Calculated properties

Crystal, Space group, Theory, Result
RbKCuAs, P2_1/m, r2SCAN+rVV10, formation energy relative to the convex hull 0.0 meV atom⁻¹; E_coh 2.67 eV per atom; mass density 3.83 g cm⁻³
CsZnBe2F8, R-3, DFT (r2SCAN), zinc site moment 0.23 μB